Simulation summary

Rh_Si in silicon-I (overall spin moment 0 μB when the defect charge is +1, 1 μB when it is 0) was studied in DD-r²SCAN (remark: such values missed their lab check), where its emission FWHM at 0 K for electron capture in charge state +1 equals 0.12 eV and its photoluminescence linewidth at 0 K for recombination of a valence-band hole with the defect in charge state 0 equals 0.12 eV.

F_O–V_O in baddeleyite-type hafnium oxide (O sites: CN = 3 to Hf, d_avg = 2.08 Å, and CN = 3 to Hf, d_avg = 2.08 Å, M = 0 μB (q = +3), 1 μB (q = +2)) was studied in DD-r²SCAN (remark: the pair isn't bound at some charges; such values missed their lab check), where its emission FWHM at 0 K for electron capture in charge state +3 equals 0.52 eV.

Within HSE06, P_Si–V_O in alpha-quartz silica (space group P3_221) (net spin moment: 1 μB for charge +2, 0 μB for charge +1, metastable defect configuration for charge +1) (remark: such values missed their lab check) is found to have an emission FWHM at 0 K for electron capture in charge state +2 of 0.84 eV.

Ni_Si in 3C-silicon carbide (space group F-43m) (overall spin moment 0 μB when the defect charge is +2, 1 μB when it is +1) was studied in r²SCAN (remark: such values missed their lab check), where its emission FWHM at 0 K for electron capture in charge state +2 equals 0.28 eV.

Within HISS, As_N–V_Ga in wurtzite gallium nitride (overall spin moment 0 μB when the defect charge is -1, 1 μB when it is -2) (remark: the same atoms are lower as another defect; a lower electronic state was found; one charge is never the lowest (negative U); such values missed their lab check) is found to have a photoluminescence linewidth at 0 K for recombination of a valence-band hole with the defect in charge state -2 of 0.32 eV.

Co_Zr in monoclinic zirconia (space group P2_1/c) (overall spin moment 5 μB when the defect charge is +2, 4 μB when it is +1) was studied in HISS (remark: the same atoms are lower as another defect; the spin is unsure; such values missed their lab check), where its emission FWHM at 0 K for electron capture in charge state +2 equals 0.50 eV.

Within HISS, Ag_Ti in rutile titanium dioxide (overall spin moment 1 μB when the defect charge is -2, 0 μB when it is -3) (remark: depends on the cell's size; such values missed their lab check) is found to have an emission FWHM at 0 K for electron capture in charge state -2 of 0.55 eV.